Relaxed structures from a DFT study of the gas-phase addition RuOF4 + HF → Ru(OH)F5

They can include metastable forms and fragments. Learned potentials proposed many of the starting structures.

A free molecule (5 F, 1 H, 1 O and 1 Ru atoms, triplet), relaxed in ωB97X-D3(BJ):
8
pbc="F F F"
Ru 0.23 -0.057 -0.299
F -0.031 -1.86 -0.09
F 0.429 1.761 -0.434
F -0.835 -0.064 -1.782
F 1.747 -0.336 -1.22
F 1.061 -0.006 1.354
O -1.432 0.256 0.76
H -1.17 0.305 1.712

A free molecule (5 F, 1 H, 1 O and 1 Ru atoms, singlet), relaxed in ωB97X-D3(BJ):
8
pbc="F F F"
Ru 0.008 -0.101 -0.264
F -0.715 -0.34 -1.915
F 0.723 1.413 -0.954
F -1.472 0.853 0.301
F 1.532 -1.018 -0.68
F -0.822 -1.651 0.165
O 0.675 0.165 1.387
H 0.071 0.679 1.96
